DFT results

[HSE06 hybrid DFT] monoclinic As₂Se₃ (space group #14), Ca at the As position (Ca_As), 4e Wyckoff site, 3 Se neighbours, mean distance 2.42 Å (remark: a charge may not be stable; not checked against measurements): highest stable charge = 3 e
[HSE06 ΔSCF on r2SCAN geometries] amorphous In-Ga-Zn oxide (In:Ga:Zn = 1:4:1), Ga atom (neighbours O at 1.84, 1.85, 1.90, 1.94 and 2.03 Å; nearest metal Zn at 2.98 Å; 2.53 Å from the defect) at interstitial H (charge +1; as a hydroxyl; nearest metals Zn at 2.4 Å, Ga at 2.5 Å, Ga at 2.5 Å, In at 2.7 Å and In at 2.8 Å) (remark: not checked against measurements; a learned potential made the glass; without the cell's charged background, about 0.2 eV higher per unit of positive charge): core-level Ga 2p binding-energy shift (relative to its element's mean in the defect-free film) = -0.27 eV
[r2SCAN meta-GGA] Ru (space group #194), ordered alloy formed by replacing 1 out of every 16 Ru atoms with As, neutral Ru₁₅As supercell, space group P6̄m2, uniaxial tension along [0001], all other stress components relaxed (remark: run without spin, though a magnetic state lies lower at the highest stress): true tensile stress (at 1% tensile strain) = 4.73 GPa, true tensile stress (at 2.5% tensile strain) = 11.3 GPa, true tensile stress (at 5% tensile strain) = 20.8 GPa, true tensile stress (at 7.5% tensile strain) = 28.4 GPa, true tensile stress (at 8.8% tensile strain) = 31.2 GPa, true tensile stress (at 10% tensile strain) = 33.2 GPa
[TASK] Si interstitial near the SiO₂/Si₃N₄ interface, 2.4 Å into amorphous Si₃N₄ from interface 1, bonded to 2 N + 1 O + 1 Si at charge +2 and to 2 N + 1 Si at charge -2 (remark: one site in one model; includes a wider rearrangement of the stack; the defect moves or rebonds away from this site; the same calculation in HSE06 missed its lab check): effective correlation energy U (charge +1) = 0.84 eV
[rev-vdW-DF2] the reaction MoH2Cp2(g) + 2 SiH4(g) → MoSi2(s) + CpH(g) + 5/2 C2H2(g) + 9/2 H2(g) (remark: this method missed its lab check, putting depositions too far uphill): electronic reaction energy = 3.66 eV, reaction free energy with each gas at 1 bar (200 °C) = 0.05 eV, reaction free energy with each gas at 1 bar (300 °C) = -0.64 eV, reaction free energy with each gas at 1 bar (400 °C) = -1.33 eV
[r2SCAN ΔSCF] AlN, Ti-C pair (Ti_Al–C_N), charge 0, atom: Al with 3 N at 1.90 to 1.91 Å and 1 C at 1.94 Å, 1.9 Å from the defect (remark: such values missed their lab check, which had only other elements): core-level Al 2p binding-energy shift (relative to the perfect crystal) = -0.50 eV, initial-state part of the Al 2p shift (relative to the perfect crystal) = -0.32 eV, final-state (screening) part of the Al 2p shift (relative to the perfect crystal) = -0.18 eV
[LAK on r2SCAN geometries] a-GaZnO (Ga:Zn = 1:2), Zn atom (bonded to 4 O; 3.61 Å from the defect) at interstitial H (charge -1; as H on metal; nearest metals Ga at 1.6 Å, Zn at 1.7 Å, Zn at 2.8 Å, Ga at 3.1 Å and Zn at 3.4 Å) (remark: such values missed their lab check; a learned potential made the glass; usually not the lowest form at this charge; includes a lasting rearrangement of the glass): quadrupole coupling C_Q of ⁶⁷Zn = -12.4 MHz
[HSE06 hybrid DFT] argutite (GeO₂), Au at the Ge position (Au_Ge), charge 0, spin 1/2, about C2h symmetry, nucleus: Ge with 6 O at 1.86 to 1.91 Å, 3.47 Å from the atom with the most spin, mean of 4 alike (remark: the isotropic part lacks core polarization): principal ⁷³Ge hyperfine value (smallest in size) = -1.29 MHz, principal ⁷³Ge hyperfine value (middle in size) = -1.32 MHz, principal ⁷³Ge hyperfine value (largest in size) = -1.74 MHz
[DD-PBE0 on HSE06 geometries] monoclinic HfO2 (space group P21/c), C on O's site next to In on Hf's site, charge 0, spin 1/2, on the O site with 3 Hf at a mean 2.08 Å, about C1 symmetry, nucleus: O with 2 Hf at 1.98 to 2.05 Å and 1 In at 2.16 Å, 2.78 Å from the atom with the most spin: isotropic ¹⁷O hyperfine coupling a = -12.9 MHz, axial ¹⁷O hyperfine coupling b (A∥ = a + 2b) = -2.77 MHz, quadrupole coupling eQVzz/h of ¹⁷O = -1.03 MHz, net spin on the atom (in its Voronoi cell) = 0.019 electrons
[TASK] an O vacancy with added S near the interface of amorphous Al2O3 on amorphous InGaZnO4, 0.7 Å into the amorphous InGaZnO4 from interface 2 (remark: one site in one model; the passivant doesn't stay bonded at the defect; includes a wider rearrangement of the stack; an unsure charge correction; its depth differs with its charge; the same calculation in HSE06 missed its lab check): transition level above valence band of amorphous InGaZnO4 (+6/0) = 1.24 eV
[harmonic transition-state theory on optB88-vdW//rev-vdW-DF2] reaction Co(tmeda)Cl2* + Si* → Co(tmeda)Cl* + SiCl* on Co/Si-terminated CoSi2(110), tmeda: tetramethylethylenediamine (remark: the same calculation in rev-vdW-DF2 missed its lab check on barriers): log10 of the forward rate constant in s⁻¹ (200 °C, per site at unit coverages) = 7.8, log10 of the forward rate constant in s⁻¹ (300 °C, per site at unit coverages) = 8.7, log10 of the forward rate constant in s⁻¹ (400 °C, per site at unit coverages) = 9.4, log10 of the backward rate constant in s⁻¹ (300 °C, per site at unit coverages) = 0.5
[r2SCAN meta-GGA] cuprite Cu₂O, H interstitial (Hᵢ), charge +1, Cs symmetry, local vibrational mode: the 4th highest of 6 found about its light atoms, mostly of atoms other than the defect's H, in a phonon gap (remark: the structure may be metastable in r2SCAN): share of the mode's kinetic energy (on an O 0.98 Å from the defect's H) = 0.65, share of the mode's kinetic energy (on a nearby O, the higher in share of 2 such) = 0.10, share of the mode's kinetic energy (on a nearby O, the lower in share of 2 such) = 0.08, share of the mode's kinetic energy (on the defect's H) = 0.04, share of the mode's kinetic energy (on a nearby Cu) = 0.02